Calculated properties

Within DFT (r2SCAN), V3Mn2Fe (space group Cmmm) is found to have a V/N of 13.3 A^3/atom.
Within DFT (r2SCAN), monoclinic Hf2Se3 (space group Cc) is found to have a rigidity modulus of 46 GPa and a Young's modulus (Y) of 114 GPa.
hexagonal Hf3B (space group P-6m2) was studied in DFT (r2SCAN), where its theoretical density equals 12.89 g/cm³, its ΔE vs. competing phases equals 4 meV/atom, its energy of cohesion equals 6.72 eV atom⁻¹ and its DOS at the Fermi level equals 0.42 per eV per atom.
Within r2SCAN+rVV10, orthorhombic bromine pentafluoride (space group Cmc21) is found to have a magnetization M of 0.00 μ_B/atom.
Within DFT (PBEsol), orthorhombic FeCrB2(102) surface (space group Pmc21) is found to have a specific surface energy of 2.84 J m⁻².
Within r2SCAN+rVV10, orthorhombic HfGaF7 (space group Cmmm) is found to have a theoretical density of 5.87 g/cm³, a ΔE vs. competing phases of 148 meV/atom and an energy of cohesion of 5.22 eV atom⁻¹.
Within DFT (r2SCAN), tetragonal Ag3Ni (space group P4/nmm) is found to have a ΔHf of 0.07 eV atom⁻¹.
Within DFT (r2SCAN), BeB2 (space group F-43m) is found to have a computed smallest valence-to-conduction band separation at the same k-point of 1.30 eV.